LuSnPBr [R3m] by DFT (PBE) => density of states within about 0.2 eV of the Fermi level 0.579 states/eV per atom, mean Fermi velocity 2.490 10⁵ m/s
NbTiO4 [P-4m2], at 8 GPa by DFT (PBE) => density of states within about 0.2 eV of the Fermi level 0.696 states/eV per atom, spin polarisation near the Fermi level 89.53 %, largest spin moment on one atom 0.475 μB
SnHfS2Se2, 2D sheet, +1.6% biaxial strain in its plane by DFT (PBEsol) => density of states within about 0.2 eV of the Fermi level 0.120 states/eV per atom, energy relative to the unstrained cell 4.336 meV/atom, mean in-plane stress, positive in tension 1.143 N/m
Sn2GePb5 [Pmm2], +3% biaxial strain in the (001) plane by DFT (PBEsol) => density of states within about 0.2 eV of the Fermi level 0.228 states/eV per atom, energy relative to the unstrained cell 6.918 meV/atom, mean in-plane stress, positive in tension 1.025 GPa
B82 InNi2, at 8 GPa by DFT (PBE) (remark: doubtful: the average over energy may be far from the value at the Fermi level itself, and can even change the other way) => density of states within about 0.2 eV of the Fermi level 0.619 states/eV per atom
Co3Ir2Ru [P3m1] by LAK => density of states within about 0.2 eV of the Fermi level 0.880 states/eV per atom, spin polarisation near the Fermi level -19.95 %, largest spin moment on one atom 2.079 μB
bcc Fe [Im-3m] by WC => density of states within about 0.2 eV of the Fermi level 0.971 states/eV per atom, mean Fermi velocity 4.018 10⁵ m/s, spin polarisation near the Fermi level 46.60 %, largest spin moment on one atom 2.198 μB [measured: ordered moment 2.2 μB (for Fe, polarized neutron diffraction)]
CrMo3CN3 [Pm], at 6 GPa by DFT (PBEsol) => density of states within about 0.2 eV of the Fermi level 0.506 states/eV per atom
TiHfN [Cmmm] by DFT-LDA => density of states within about 0.2 eV of the Fermi level 0.471 states/eV per atom
Al2PdAg [Fm-3m] by DFT (PBE) => density of states within about 0.2 eV of the Fermi level 0.211 states/eV per atom, mean Fermi velocity 12.46 10⁵ m/s, shear modulus (Hill average) 35.38 GPa, Young's modulus (Hill average) 97.10 GPa, elastic constant C11 144.1 GPa, elastic constant C12 117.9 GPa
RuNiAl2 [Fm-3m] by DFT (PBEsol) => density of states within about 0.2 eV of the Fermi level 0.396 states/eV per atom, mean Fermi velocity 4.482 10⁵ m/s, shear modulus (Hill average) 92.95 GPa, Young's modulus (Hill average) 240.8 GPa, elastic constant C11 276.7 GPa, elastic constant C12 156.2 GPa
Ta4GeC3 [P-43m] by r2SCAN+rVV10 => density of states within about 0.2 eV of the Fermi level 0.339 states/eV per atom, shear modulus (Hill average) 22.88 GPa, Young's modulus (Hill average) 65.95 GPa, elastic constant C11 266.0 GPa, elastic constant C12 146.0 GPa, elastic constant C44 10.39 GPa
NiCu3Ag2Si2 [R3m], at 3 GPa by DFT-LDA => density of states within about 0.2 eV of the Fermi level 0.343 states/eV per atom
Cu3Zn2Ca [Cmmm], +3% uniaxial strain along [100], other dimensions held by revPBE (remark: doubtful: the k-mesh, or the interpolation on it, may be too coarse) => density of states within about 0.2 eV of the Fermi level 0.450 states/eV per atom
sodium tetraiodoindate [P3m1] by DFT-LDA => density of states within about 0.2 eV of the Fermi level 0.506 states/eV per atom, shear modulus (Hill average) 4.50 GPa, Young's modulus (Hill average) 12.75 GPa, elastic constant C11 30.30 GPa, elastic constant C12 23.60 GPa, elastic constant C13 21.65 GPa
Ga4P3N [P-43m] by DFT-LDA (remark: doubtful) => density of states within about 0.2 eV of the Fermi level 0.027 states/eV per atom